Simulation summary

crystal; space group; functional; result
TlInP2S6; P-1, No. 2; r2SCAN+rVV10; "electron DOS mass mde 1.4 m_e; effective DOS Nc (T = 300 K) 4.4e+19 cm⁻³; energy separation to the next conduction band 0.13 eV; hole effective mass 1.2 m_e; hole density-of-states effective mass 1.4 m_e; effective density of states at the valence band edge at 300 K 4.4e+19 cm⁻³"
C15H13KN2OS2; P-1, No. 2; r2SCAN+rVV10; "electron DOS mass mde 8.1 m_e; effective DOS Nc (T = 300 K) 5.8e+20 cm⁻³; energy separation to the next conduction band 0.05 eV; hole effective mass 16 m_e; hole density-of-states effective mass 9.3 m_e; effective density of states at the valence band edge at 300 K 7.1e+20 cm⁻³"
Na2Ta2(P2O7)3; P63/m, No. 176; DFT (r2SCAN); "electron DOS mass mde 1.9 m_e; effective DOS Nc (T = 300 K) 6.8e+19 cm⁻³; energy separation to the next conduction band 0.00 eV; hole effective mass 6.2 m_e; hole density-of-states effective mass 6.0 m_e; effective density of states at the valence band edge at 300 K 3.7e+20 cm⁻³"
Ca5In2P6; Pbam, No. 55; DFT (r2SCAN); "electron DOS mass mde 0.76 m_e; effective DOS Nc (T = 300 K) 1.7e+19 cm⁻³; energy separation to the next conduction band 0.00 eV; hole effective mass 0.63 m_e; hole density-of-states effective mass 2.5 m_e; effective density of states at the valence band edge at 300 K 1e+20 cm⁻³"
CaY2S4; Pnma; DFT (r2SCAN); "electron DOS mass mde 0.61 m_e; effective DOS Nc (T = 300 K) 1.2e+19 cm⁻³; energy separation to the next conduction band 0.17 eV; hole effective mass 0.84 m_e; hole density-of-states effective mass 1.4 m_e; effective density of states at the valence band edge at 300 K 4e+19 cm⁻³"
FeAm2SbO7; Imma, No. 74; r2SCAN+U; "electron DOS mass mde 3.4 m_e; effective DOS Nc (T = 300 K) 1.6e+20 cm⁻³; CB1–CB2 separation within the CBM spin channel 0.13 eV; energy of the opposite-spin conduction band minimum above the CBM 0.58 eV; hole effective mass 3.3 m_e; hole density-of-states effective mass 3.3 m_e"
Rb3CeBi2Se6; C2/m, No. 12; r2SCAN+rVV10; "electron DOS mass mde 1.2 m_e; effective DOS Nc (T = 300 K) 3.5e+19 cm⁻³; CB1–CB2 separation within the CBM spin channel 0.13 eV; energy of the opposite-spin conduction band minimum above the CBM 0.00 eV; hole density-of-states effective mass 21 m_e; effective density of states at the valence band edge at 300 K 2.3e+21 cm⁻³"
PbCrSbO6; P-31c, No. 163; r2SCAN+U; "electron DOS mass mde 0.25 m_e; effective DOS Nc (T = 300 K) 3.1e+18 cm⁻³; CB1–CB2 separation within the CBM spin channel 1.23 eV; hole effective mass 5.5 m_e; hole density-of-states effective mass 5.8 m_e; effective density of states at the valence band edge at 300 K 3.5e+20 cm⁻³"
AcCoRhO6; P312, No. 149; r2SCAN+U; "electron DOS mass mde 4.7 m_e; effective DOS Nc (T = 300 K) 2.6e+20 cm⁻³; CB1–CB2 separation within the CBM spin channel 0.41 eV; hole effective mass 2.6 m_e; hole density-of-states effective mass 4.7 m_e; effective density of states at the valence band edge at 300 K 2.5e+20 cm⁻³"
Fr2LiAl3F12; R-3m, No. 166; DFT (r2SCAN); "electron DOS mass mde 0.45 m_e; effective DOS Nc (T = 300 K) 7.6e+18 cm⁻³; energy separation to the next conduction band 2.09 eV; hole effective mass 19 m_e; hole density-of-states effective mass 40 m_e; effective density of states at the valence band edge at 300 K 6.4e+21 cm⁻³"
KAm(NH2)4; C2/c, No. 15; DFT (r2SCAN); "electron DOS mass mde 3.4 m_e; effective DOS Nc (T = 300 K) 1.6e+20 cm⁻³; CB1–CB2 separation within the CBM spin channel 0.10 eV; energy of the opposite-spin conduction band minimum above the CBM 0.99 eV; hole effective mass 9.8 m_e; hole density-of-states effective mass 5.2 m_e"
TlAs3O8; P-3, No. 147; DFT (r2SCAN); "electron DOS mass mde 0.85 m_e; effective DOS Nc (T = 300 K) 2e+19 cm⁻³; energy separation to the next conduction band 1.81 eV; hole effective mass 3.5 m_e; hole density-of-states effective mass 5.9 m_e; effective density of states at the valence band edge at 300 K 3.6e+20 cm⁻³"